Compound & Space group & Case & Theory & Remark & Result \\
\hline
monoclinic HfO2 & P2_1/c & hydrogen–oxygen defect pair (H(i)–O(i)), overall spin moment 1 μB when the defect charge is +2, 0 μB when it is +1, metastable arrangement when it is +1 & HISS & the pair isn't bound at some charges; one vibration describes it poorly; one charge is only metastable; from an extrapolated curve; such values missed their lab check & Huang Rhys factor (charge +2, from the geometry of charge +1) 59 \\
amorphous gallium-zinc oxide (1:1 Ga:Zn) & - & Zn atom (bonded to 4 O; 3.83 Å from the defect) at an O vacancy (charge 0; the missing O was bonded to 2 Ga and 1 Zn; nearest metals Ga at 1.5 Å, Ga at 1.7 Å, Ga at 3.5 Å, Ga at 3.6 Å and Zn at 3.6 Å) & r²SCAN & not checked against measurements; a learned potential made the glass; includes a lasting rearrangement of the glass; with the core hole its sign may differ & initial-state Zn 1s binding-energy shift (relative to its element's mean in the defect-free film) -0.33 eV; initial-state Zn 1s binding-energy shift (relative to the same atom without the defect) -0.14 eV \\
an O vacancy in amorphous In-Si oxide (In:Si = 14:1) & - & mean over sites & HISS & a learned potential made the glass; leaves out levels buried in the valence band, so may be too shallow; some of its traps are shallow in r2SCAN, and may ionise in a larger cell & filled Kohn-Sham defect level relative to the conduction band minimum (charge 0) -1.27 eV \\
near-interface N vacancy in SiO2/GaN(1-100) & - & depth in GaN = 0.5 Å, relative to interface 1 & r²SCAN & one site in one model; one charge is only metastable; the same calculation in HSE06 missed its lab check & transition level above valence band of GaN (-1/-2) 3.48 eV \\
corundum (Al2O3) & - & gallium–yttrium defect pair (Ga(Al)–Y(Al)), charge -1, spin 1/2, about C1 symmetry, nucleus: O with 3 Al at 1.82 to 2.01 Å, 2.27 Å from the atom with the most spin & DD-PBE0 on HSE06 geometries & this charge is never the stable one & isotropic ¹⁷O hyperfine coupling a -80.2 MHz; axial ¹⁷O hyperfine coupling b (A∥ = a + 2b) -8.73 MHz; quadrupole coupling eQVzz/h of ¹⁷O 2.24 MHz; net spin on the atom (in its Voronoi cell) 0.063 electrons \\
Ir(EtCp)(chd) adsorbed on Ir(111) precovered with 5.6 CO per nm² & - & 1.61 nm² cell, chd: 1,3-cyclohexadiene & optB88-vdW//rev-vdW-DF2 & the same calculation in rev-vdW-DF2 missed its lab check on clean surfaces & adsorption energy (negative if bound) -1.42 eV; change in adsorption energy from the clean surface (positive if weaker) -0.03 eV \\
aqueous conversion of [Cr(C2H4NO2)(OH)(H2O)3]⁺ (octahedral, quartet, ligand bound by 1 amine N and 1 carboxyl O) to [Cr(C2H5NO2)(OH)2(H2O)3]⁺ (octahedral, quartet, ligand bound by 1 carboxyl O, protonated at amine N) & - & balanced by liquid water; ligand, in any protonation state: glycinate & r2SCAN-D4/SMD//B3LYP-D4 with no outer waters & not checked against measurements & standard Gibbs energy change at 25 °C 21.7 kJ/mol \\
amorphous 3:1:2 indium-gallium-zinc oxide & - & O atom (bonded to 2 In and 2 Zn; 3.50 Å from the defect) at an O vacancy (charge +2; the missing O was bonded to 3 In; nearest metals In at 2.5 Å, In at 2.6 Å, In at 3.0 Å, Zn at 3.2 Å and Zn at 3.4 Å) & LAK on r2SCAN geometries & such values missed their lab check; a learned potential made the glass & quadrupole coupling C_Q of ¹⁷O 3.92 MHz \\
bixbyite Y2O3 & - & germanium–germanium defect pair (Ge(Y)–Ge(Y)), charge 0, on the Y site with 6 O at 2.25 to 2.33 Å and the Y site with 6 O at 2.28 Å, atom: Ge with 4 O at 1.77 to 1.82 Å, part of the defect & r²SCAN & - & Bader charge of Ge (ground state) 2.39 e \\
gas-phase silylation MoO2(acac)2 + SiH2Cl2 → MoO2(SiHCl2)(acac) + Hacac & - & Hacac: acetylacetone (enol), acac: acetylacetonate & ωB97X-D3(BJ) & - & activation entropy at 298 K and 1 bar (from separated reactants, singlet path) -179.7 J/(mol K); zero-point contribution to the activation enthalpy (from separated reactants, singlet path) 5.1 kJ/mol \\
amorphous In-Zn oxide (In:Zn = 1:5) & - & Zn atom (bonded to 4 O; 3.70 Å from the defect) (the lower in coupling of 2 such) at an O vacancy with one H 2.3 Å away (charge -1; as H on metal; the missing O was bonded to 1 In and 4 Zn; the metals nearest to the vacant site are Zn at 1.5 Å, Zn at 1.7 Å, Zn at 2.0 Å, Zn at 2.4 Å and In at 2.4 Å) & HSE06 on r2SCAN geometries & such values missed their lab check; a learned potential made the glass; it may ionize in a larger cell; metals trap two of the electrons, and in HSE06 such forms are almost never as stable as charge +1 & quadrupole coupling C_Q of ⁶⁷Zn -23.5 MHz \\
lone Co adatom on two epitaxial Cu monolayers strained to the in-plane lattice of the underlying Rh(111) & - & - & GGA-PBEsol & not checked against measurements; the added element's arrangement is assumed & hopping diffusion barrier in the easiest direction 0.038 eV; barrier for exchange with a surface atom 0.318 eV \\